## tetragonal Y2SiSe (space group No. 141), temperature: 300, mass of: Se, mass: 32.0
Boltzmann equation in r²SCAN, with Se's mass set to 32 results
remark: without scattering by electrons; metallic, and in good metals electrons carry most of the heat; the lattice part leaves out scattering by electrons, so may be too high
average lattice thermal conductivity at room temperature (BTE, r2SCAN) with the atomic mass of one element changed: 18.18 W/(m·K)
maximum directional κL at room temperature from the r2SCAN phonon Boltzmann transport equation with one element's mass modified: 20.68 W/(m·K)
r2SCAN BTE phonon thermal conductivity κph in the direction of poorest heat conduction at room temperature, with one element assigned a different mass: 13.18 W/(m·K)
lattice thermal conductivity anisotropy κ_max/κ_min at room temperature with one element's mass changed (BTE, r2SCAN): 1.57
mean phonon thermal conductivity of the isotopically pure crystal at room temperature from the Boltzmann transport equation in r2SCAN, with the mass of one element altered: 18.28 W/(m·K)
BTE-calculated LTC along the a axis at room temperature using r2SCAN with one element assigned a different mass: 20.68 W/(m·K)

## Th6Mn23-type Y6Fe23 (space group Fm-3m)
r²SCAN, with independent particles results
film k at 248 nm: 2.09
film n at 248 nm: 1.48

## CaMg5O6 (space group C2/m), temperature: 300, mass of: Ca, mass: 87.6
Boltzmann equation in r²SCAN, with Ca's mass set to 87.6 results
four-phonon contribution to the total scattering rate of heat-carrying phonons at room temperature with one element's mass modified (BTE, r2SCAN): 6.4 %
κ-weighted median phonon MFP at room temperature with mass substitution on one element (Boltzmann transport, r2SCAN meta-GGA): 47.1 nm
BTE-calculated LTC along the a axis at room temperature using r2SCAN with one element assigned a different mass: 10.58 W/(m·K)
phonon thermal conductivity along the b axis at room temperature from r²SCAN Boltzmann transport calculations with the mass of one atomic species modified: 9.62 W/(m·K)
κL along c at room temperature (r2SCAN BTE, mass of one atomic species changed): 11.29 W/(m·K)

## tetragonal Al3RuSc4 (space group No. 123)
DFT-r2SCAN results
calculated density: 4.06 g/cc
formation energy with respect to competing phases: 2 meV atom⁻¹
cohesion energy: 4.71 eV per atom
density of states at the Fermi level: 0.33 per eV per atom

## trigonal LaGeBO5 (space group No. 144)
DFT-HSE06 results
theoretical band gap: 6.13 eV

## (0 0 1) tetragonal Ta4N5 surface (space group No. 87)
DFT-r2SCAN results
surface formation energy: 1.53 J m⁻²

## orthorhombic ZnCo2Y2 (space group No. 71)
DFT-r2SCAN results
modulus of elasticity in shear: 31 GPa
elastic modulus: 82 GPa

## cubic ordered NbW0.5Mo0.5 (space group No. 225)
DFT-r2SCAN results
magnetic moment per atom: 0.00 Bohr magnetons per atom

## 8H-SiC
G₀W₀@r²SCAN results
theoretical G0W0+SOC direct band gap: 4.21 eV
lowest direct bandgap relative to the fundamental bandgap (one-shot GW with spin-orbit interaction): 1.19 eV

## orthorhombic HfGeTe4 (space group No. 36)
r²SCAN+rVV10 results
highest principal lattice thermal conductivity (LTC) at room temperature from an r2SCAN phonon BTE calculation: 6.37 W/(m·K)

## (1 1 1) tetragonal Ga7Cu2Rh surface (space group No. 128)
DFT-r2SCAN results
work function φ: 4.28 eV

## monoclinic KC2O2N5 (space group No. 14)
DFT-r2SCAN results
theoretical band gap: 3.04 eV

## orthorhombic TiGeO4 (space group No. 65), gap: own, wavelength: 589, thickness: 500
DFT-r2SCAN results
theoretical absorption onset offset E_onset − Eg: 0.71 eV
theoretical Kane energy EP of the lowest direct interband transition: 0.00 eV
real refractive index (589 nm): 2.31
Δn(589 nm): 0.172

## orthorhombic Rb5AsS4Br2 (space group No. 38)
DFT-r2SCAN results
clamped-ion permittivity ε∞ computed with the r2SCAN functional: 2.88

## Zn3In2Te6 (space group R3)
DFT-r2SCAN results
magnetic moment per atom: 0.00 Bohr magnetons per atom

## imiterite (Ag2HgS2) (space group P21/c), (021) surface
r²SCAN+rVV10 results
surface formation energy: 0.52 J m⁻²

## HfZrSb (space group I4/mmm), (112) surface
DFT-r2SCAN results
work function φ: 3.88 eV

## perfluoropentacene (C22F14)
r²SCAN+D4 results
calculated density: 2.28 g/cc
formation energy with respect to competing phases: 307 meV atom⁻¹

## α-Ga2O3
harmonic phonons in HSE06 (as a correction to r²SCAN's) results
mean phonon wavenumber at the HSE06 level: 389.1 cm⁻¹
harmonic ZPVE at the HSE06 level: 72.4 meV atom⁻¹
HSE06 frequency of the lowest cell-doubling zone-boundary mode (imaginary modes shown as negative): 118 cm⁻¹
phonon ω_max (HSE06): 712 cm⁻¹

## Er2Fe3Al (space group R-3m)
DFT-r2SCAN results
remark: 4f levels left out
theoretical band gap: 0.00 eV

## orthorhombic TaCuS3 (space group No. 62), temperature: 300, grain: 20
r²SCAN+rVV10 results
c-axis lattice thermal conductivity at room temperature from the Boltzmann transport equation with r2SCAN: 4.56 W/(m·K)

## monoclinic Zn2CdS3 (space group No. 9)
r²SCAN, static, by perturbation theory results
largest static nonlinear optical coefficient d for parallel polarisations: 13.83 pm/V
static Kurtz–Perry effective NLO coefficient dKP: 9.98 pm/V

## 2H-CuAlO2 (space group P63/mmc)
DD-RSH-CAM with spin-orbit coupling results
theoretical band gap: 4.33 eV

## rhombohedral ordered Hf0.2Zr0.8N (space group No. 166)
DFT-r2SCAN results
magnetic moment per atom: 0.00 Bohr magnetons per atom